{"compound": "Cs2HgF5", "space_group": "P4/mmm", "method": "HSE", "density of states within about 0.4 eV of the Fermi level [states/eV per atom]": 0.348}
{"compound": "Mo5S6Se4", "space_group": "#8", "system": "2D sheet, 1 layer", "method": "r2SCAN+D3(BJ)", "formation energy [eV per atom]": -0.85}
{"compound": "RuPdAl2", "space_group": "Cmmm", "method": "GGA-PBEsol", "volume [Å³ per atom]": 13.6}
{"compound": "Co4LiZnGe2", "space_group": "P4/mmm", "method": "RPA@r2SCAN", "energy of mixing from Co2ZnGe and Co2LiGe in the P4/mmm structure [meV/atom]": -28.96}
{"compound": "SnPtSe4", "space_group": "#12", "method": "HSE", "calculated smallest direct gap [eV]": 1.549}
{"compound": "Ti3MoN2", "space_group": "#12", "system": "(1 0 0) surface plane, 8.5 Å film", "method": "GGA-PBEsol", "surface energy [J/m²]": 1.93}
{"compound": "Na2CdSnS4", "space_group": "#82", "system": "(1 0 0) surface plane, 16.1 Å film", "method": "sX-LDA", "ionization potential [eV]": 6.63}
{"compound": "Co7Cu", "space_group": "#225", "system": "neutral cobalt vacancy defect (Vac_Co) (next to 12 Co), 32-atom cell, Cu-rich", "method": "PET-OMat-S (machine-learned potential)", "formation energy [eV]": 2.01}
{"compound": "sodium manganese trichloride", "space_group": "#148", "method": "r2SCANh", "net magnetic moment [μB per atom]": 1.00}
{"compound": "ZnN6", "space_group": "C2", "system": "neutral N vacancy (site 6 of 8), 42-atom cell, Zn-rich", "method": "HSE", "formation energy [eV]": 0.32}
{"compound": "Pt7Pd2", "space_group": "#162", "system": "(0001) surface plane, 6.8 Å film", "method": "WC", "remark": "doubtful: it includes the strain energy of another functional's geometry", "surface energy [J/m²]": 1.80}
{"compound": "platinum monoboride", "space_group": "#164", "system": "(10-10) surface plane, 13.3 Å film", "method": "r²SCAN", "density of states within about 0.2 eV of the Fermi level [states/eV per atom]": 0.208}